Formula & Case & Method & Net spin on the atom (in its Voronoi cell) [electrons] \\
\hline
diamond cubic Si & substitutional B impurity next to a Mn interstitial (B$_{\mathrm{Si}}$–Mn$_{\mathrm{i}}$), charge +1, spin 5/2, about C3v symmetry, nucleus: Mn with 1 B at 2.21 Å and 9 Si at 2.48 to 2.82 Å, part of the defect and with the most spin & r2SCAN on HSE06 geometries & 3.823 \\